First-principles data

a-InGaZnO4 model prepared by cooling at 270 K/ps, Ga atom (bonded to 5 O; 3.43 Å from the defect) at interstitial H (charge -1; as a hydroxyl; nearest metals Zn at 2.4 Å, Ga at 2.4 Å, Ga at 2.8 Å, Ga at 3.4 Å and Ga at 3.6 Å) by r²SCAN (remark: such values missed their lab check; a learned potential made the glass; metals trap two of the electrons, and in HSE06 such forms are almost never as stable as charge +1; includes a lasting rearrangement of the glass) -> NQCC C_Q for Ga-71 16.0 MHz, η (EFG) 0.04